monoclinic Cu₂F₂H₃KO₈P₂ in C2/m, neutral Fᵢ, 36-atom simulation cell | r2SCAN+D3(BJ)-ATM | cell spin magnetic moment 5 μ_B | maximum atom-resolved spin moment 0.916 μ_B
trigonal N₂TiZr in P3̄m1, neutral V_Ti, 32-site supercell, all Δμ = 0 relative to the elemental phases | MACE-MPA-0 (machine-learned potential) | formation energy E_f 4.4 eV
trigonal C₃Ge₄Si₅ in P3m1, Bi_Ge (site 1 of 4), 1 out of 12 | HSEsol | D(E) averaged from about 0.4 eV below to about 0.4 eV above EF 0.074 states/eV per atom
Bi₂BrClO₂, neutral V_Br in a sheet, -2% in-plane biaxial strain, 24-atom supercell, referenced to the pure elements | SevenNet-0 (machine-learned potential) | formation energy E_f 1.9 eV
tetragonal Cu₂MnNi(100) slab in I4/mmm, thickness t = 5.3 Å | DFT-PBEsol | average nearest-neighbor distance ⟨dNN⟩ 2.459 Å | z_max − z_min of the slab's atomic positions 3.548 Å | shortest nearest-neighbor distance 2.426 Å
monoclinic Al₄O₈Ti in C2/m, Zn_Al (4-fold site), 1 out of 12 | HISS | calculated largest eigenvalue gap in the neighborhood of the Fermi level 3.688 eV | calculated occupied-unoccupied gap 0.480 eV | cell spin magnetic moment 1 μ_B | maximum atom-resolved spin moment 0.364 μ_B
Cr3Si-type triniobium aluminide, Pd_Al, 1 out of 16 | r2SCAN+rVV10 | D(E) averaged from about 0.4 eV below to about 0.4 eV above EF 1.136 states/eV per atom
tetragonal Al₂NbTi in I4̄m2, Sn_Al (site 1 of 2), 1 out of 18 | vdW-DF3-opt1 | D(E) averaged from about 0.4 eV below to about 0.4 eV above EF 0.681 states/eV per atom
monoclinic Ca₂GaPd₆(001) slab in C2/m, thickness t = 17.6 Å | r2SCAN+D3(BJ)-ATM | calculated Eg 0.0 eV
tetragonal MoNb₇ in P4/mmm, neutral V_Nb (site 4 of 4), 32-atom simulation cell | DFT-r2SCAN (remark: doubtful: the result may have an error that comes from the set-up or the analysis) | average outward breathing displacement of the defect's nearest neighbours -0.018 Å
V7Al in R-3m, Ge substituting for Al, 1 in 4 | DFT-HSE06 | substitution energy E_sub -0.6 eV
triclinic CaCu₄Mg₄Sc in P1̄ | DFT-HSE06 | heat of formation -0.1 eV atom⁻¹